Computed values

r2SCAN+U predicts that NiTeO4 (space group P2_1/c) has a rms displacement at 298 K (O, a) of 0.074 Å, a rms displacement at 298 K (O, b) of 0.080 Å and a rms displacement at 298 K (O, c) of 0.074 Å.
r2SCAN with spin–orbit coupling predicts that electrons as charge carriers in gallium(III) telluride (Ga2Te3) (space group Imm2) (remark: The undoped crystal's own electrons and holes change the coefficient by 10 μV/K or more up to 10¹⁸ per cm³ at 600 K and up to 10¹⁹ at 900 K, and the second set's often at heavier doping and lower temperature too. Those values hang on the gap, and on giving electrons and holes the same relaxation time. r2SCAN usually makes a gap too narrow. HSE06 gives these bands a gap of 0.92 eV) has a Seebeck coefficient at 300 K (doping 1e+18 per cm³) of -488 μV/K, a Seebeck coefficient at 300 K (doping 1e+19 per cm³) of -295 μV/K, a Seebeck coefficient at 300 K (doping 1e+20 per cm³) of -128 μV/K and a Seebeck coefficient at 300 K (doping 1e+21 per cm³) of -46 μV/K.
r2SCAN+rVV10 gives GeAs4Se7 (space group P-3m1) an energy above hull of 59 meV/atom, a cohesive energy of 3.05 eV/atom and a density of 5.60 g/cm³.
r²SCAN gives wurtzite aluminum phosphide (space group P6_3mc) a largest longitudinal e of 0.10 C/m², a largest longitudinal d of 0.7 pC/N, a largest shear d of 1.4 pC/N, a size of hydrostatic d of 0.1 pC/N, a largest longitudinal g of 8.4 mV m/N and a largest thickness coupling k2 of 0.1 %.
r²SCAN predicts that tetracalcium phosphate (TTCP) has a strongest infrared line of 1001 cm-1, a strongest infrared line's intensity of 635 km/mol, a total infrared intensity of 9410 km/mol and a highest polar longitudinal frequency of 1138 cm-1.
r2SCAN+rVV10 predicts that platinum diselenide (PtSe2) (space group R-3m) (temp. 600 K) has a median speed (heat carriers along the worst direction) of 1.1 km/s and a median lifetime (heat carriers along the worst direction) of 44 ps.
r²SCAN gives zircon erbium orthovanadate a mean phonon frequency (Er) of 133 cm-1, a mean phonon frequency (V) of 436 cm-1 and a mean phonon frequency (O) of 439 cm-1.
r²SCAN predicts that TiNbCu4 (space group Immm) has a phonon-limited resistivity at 300 K of 21.0 μΩ cm.
r²SCAN gives Ba2Pd(PO4)2 (space group C2/m) a computed least direct gap of 1.93 eV.
r2SCAN with spin–orbit coupling predicts that electrons as charge carriers in baddeleyite-type tantalum oxynitride has a Seebeck coefficient at 300 K (doping 1e+18 per cm³) of -485 μV/K, a Seebeck coefficient at 300 K (doping 1e+19 per cm³) of -290 μV/K, a Seebeck coefficient at 300 K (doping 1e+20 per cm³) of -121 μV/K and a Seebeck coefficient at 300 K (doping 1e+21 per cm³) of -56 μV/K.
HSE06 with spin–orbit coupling gives electrons as charge carriers in Y2TeS2 (space group Immm) a Seebeck coefficient at 900 K (doping 1e+18 per cm³) of -687 μV/K, a Seebeck coefficient at 900 K (doping 1e+19 per cm³) of -490 μV/K, a Seebeck coefficient at 900 K (doping 1e+20 per cm³) of -298 μV/K and a Seebeck coefficient at 900 K (doping 1e+21 per cm³) of -135 μV/K.
r2SCAN with spin–orbit coupling gives electrons as charge carriers in tungsten(VI) oxide (WO3) (space group Pbcn) a highest power factor over relaxation time (300 K) of 12 ×10¹⁰ W/(m K² s), a highest power factor over relaxation time (600 K) of 27 ×10¹⁰ W/(m K² s) and a highest power factor over relaxation time (900 K) of 43 ×10¹⁰ W/(m K² s).
r2SCAN with spin–orbit coupling gives electrons in CaCl2·2H2O (space group Pbcn) a Seebeck coefficient at 300 K (doping 1e+18 per cm³) of -396 μV/K, a Seebeck coefficient at 300 K (doping 1e+19 per cm³) of -206 μV/K and a Seebeck coefficient at 300 K (doping 1e+20 per cm³) of -64 μV/K.
r²SCAN predicts that RbTmO2 (space group R-3m) (at 600 K) has a frequency below which heat is carried in 100 nm grains (50%) of 92 cm-1 and a frequency below which heat is carried in 100 nm grains (90%) of 177 cm-1.
Experiment gives CuInTe2 (I-42d) an electronic permittivity of 9.3. r2SCAN+rVV10 and r2SCAN predicts that CuAu-ordered CuInTe2 (space group P-4m2) has a mean electronic permittivity of 11.84.
r2SCAN+U predicts that MnIn2SnO6 (space group R3) (at 300 K) has a frequency below which heat is carried (50%) of 59 cm-1 and a frequency below which heat is carried (90%) of 145 cm-1.